DFT results

cubic Ti$_4$NiPt$_3$Ge$_4$ in #215 was studied in SevenNet-0 (machine-learned potential), where its transverse speed of sound in a polycrystal equals 1.649 km/s and its elastic Debye temperature equals 215.4 K.